DFT results

[transition-state theory on r²SCAN+rVV10] amorphous HfO2 film surface with an areal OH density of 6.7/nm², reaction [C8H17O3P]* + HfCl4 → Cl* + [C8H17O3P]HfCl3* at a full inhibitor layer of octylphosphonic acid (bound by OctPO3H2 + OH* → PC8H17O3* + H* + H2O; 5.0 per nm²), cell footprint 1.19 nm², gas pressure set to 10 Pa (remark: not checked against measurements; one patch of a glass that a learned potential made; the product can fall back, so it assumes a further step that takes 1 s; the reference layer relaxed to a lower form; the top may be a constrained point on the way into the layer; with estimated vibrations): log10 of the net rate per site in s⁻¹, ignoring competing reactions (150 °C) = -20.3, log10 of the net rate per site in s⁻¹, ignoring competing reactions (250 °C) = -19.1, log10 of the net rate per site in s⁻¹, ignoring competing reactions (350 °C) = -18.4
[transition-state theory on HSE06-D3(BJ)//r²SCAN+rVV10] methylated amorphous SiO2 (a model of SiOCH), with 2.8 Si-CH3 and 1.4 OH per nm², carrying the product of O-H* + Mo(MeCp)(CO)2(NO) → O-Mo(CO)2(NO)* + MeCpH, reaction Mo(CO)2(NO)* + H2 → MoH(CO)2(NO)* + H* (with that H on an atom that held the fragment), cell footprint 1.45 nm², gas pressure set to 10 Pa (remark: not checked against measurements; one patch of a glass that a learned potential made; the product can fall back, so it assumes a further step that takes 1 s; the slab may have a lower form; with estimated vibrations): log10 of the net rate per site in s⁻¹, ignoring competing reactions (150 °C) = -19.7, log10 of the net rate per site in s⁻¹, ignoring competing reactions (250 °C) = -18.1, log10 of the net rate per site in s⁻¹, ignoring competing reactions (350 °C) = -17.1, log10 of the net rate per site in s⁻¹, ignoring competing reactions (450 °C) = -16.3
[transition-state theory on r²SCAN+rVV10] bare copper(111), reaction Hf(NMe2)4 → C8H23HfN4* + H* (by C-H scission; Hf(NMe2)4 = tetrakis(dimethylamido)hafnium) at a full inhibitor layer of octylphosphonic acid (bound by OctPO3H2 → PC8H18O3* + ½ H2; 5.4 per nm²), cell footprint 1.48 nm², gas pressure set to 10 Pa (remark: not checked against measurements; a structure isn't fully relaxed; a surface atom is drawn up, over an unknown barrier; from a constrained structure, not a true saddle; its electronic state is in doubt; the final products' energy is unknown; the inhibitors move aside, over an unknown barrier; with estimated vibrations): log10 of the net rate per site in s⁻¹, ignoring competing reactions (150 °C) = -65.8, log10 of the net rate per site in s⁻¹, ignoring competing reactions (250 °C) = -54.3, log10 of the net rate per site in s⁻¹, ignoring competing reactions (350 °C) = -46.4
[transition-state theory on rev-vdW-DF2//r²SCAN+rVV10] bare tungsten(110), reaction [C2H5O]* + Mo(cht)(CO)3 → [C2H5O]Mo(cht)(CO)2* + CO (Mo(cht)(CO)3 = tricarbonyl(cycloheptatriene)molybdenum) at a full inhibitor layer of ethanol (bound by EtOH → C2H5O* + ½ H2; 6.7 per nm²), cell footprint 1.48 nm², gas pressure set to 10 Pa (remark: not checked against measurements; from a constrained structure, not a true saddle; the final products' energy is unknown; with estimated vibrations): log10 of the net rate per site in s⁻¹, ignoring competing reactions (150 °C) = -55.1, log10 of the net rate per site in s⁻¹, ignoring competing reactions (250 °C) = -45.4, log10 of the net rate per site in s⁻¹, ignoring competing reactions (350 °C) = -38.9
[transition-state theory on r²SCAN+rVV10] TiN (100), bare, reaction [CH3O]* + Mo(CO)6 → [CH3O]Mo(CO)5* + CO at a full inhibitor layer of trimethoxy(propyl)silane (bound by Si(nPr)(OMe)3 → SiC5H13O2* + CH3O*; 1.7 per nm²), less one molecule per cell,, cell footprint 1.78 nm², gas pressure set to 10 Pa (remark: not checked against measurements; an upper limit; other bonds change too; with estimated vibrations): log10 of the net rate per site in s⁻¹, ignoring competing reactions (150 °C) = 4.2, log10 of the net rate per site in s⁻¹, ignoring competing reactions (250 °C) = 4.2, log10 of the net rate per site in s⁻¹, ignoring competing reactions (350 °C) = 4.1
[transition-state theory on r²SCAN+rVV10] bare ruthenium(0001), reaction CoCp2 → C10H9Co* + H* (by C-H scission; CoCp2 = bis(cyclopentadienyl)cobalt) at a full inhibitor layer of acetic acid (bound by AcOH → C2H3O2* + ½ H2; 7.6 per nm²), less one molecule per cell,, cell footprint 1.57 nm², gas pressure set to 10 Pa (remark: not checked against measurements; assumes that the H is carried off; with estimated vibrations): log10 of the net rate per site in s⁻¹, ignoring competing reactions (150 °C) = -18.1, log10 of the net rate per site in s⁻¹, ignoring competing reactions (250 °C) = -14.9, log10 of the net rate per site in s⁻¹, ignoring competing reactions (350 °C) = -12.7